Computed values

gaseous CoCl2(NHMe2)⁻ (triplet, in loosely held pieces, anion of: dichloro(dimethylamine)cobalt) was studied in ωB97X-D3(BJ), where its minimum interatomic separation between Co and Cl equals 2.175 Å and its cobalt–nitrogen distance equals 3.653 Å.